First-principles data

| compound | method | remark | result |
|---|---|---|---|
| the reaction SiCl4* → SiCl3* + Cl* on Mo(110) | rev-vdW-DF2 | this method missed its lab check; the saddle is mainly another motion than the bond's breaking; further bonds break past the saddle | activation barrier from the adsorbed reactant 0.05 eV; energy of the transition state relative to the gas-phase reactant -0.62 eV |
| cyclo[C(CH2CH3)(O)CHCHCHCHCH]* → cyclo[C(CH2CH3)(O)CHCCHCHCH]* + H* on Ru(0001) | RPBE//rev-vdW-DF2 | - | activation barrier from the adsorbed reactant 0.91 eV |
| the reaction SiF3I* → SiF3* + I* on Si/Ti-terminated C54-TiSi2(131) (axes a < b < c) | r2SCAN+rVV10//rev-vdW-DF2 | the same calculation in rev-vdW-DF2 missed its lab check | activation barrier from the adsorbed reactant 0.21 eV; energy of the transition state relative to the gas-phase reactant -0.73 eV |
| WF4* dissociation to WF3* + F* at the (110) surface of tungsten | rev-vdW-DF2 | this method missed its lab check | activation barrier from the adsorbed reactant 0.67 eV; energy of the transition state relative to the gas-phase reactant -3.67 eV |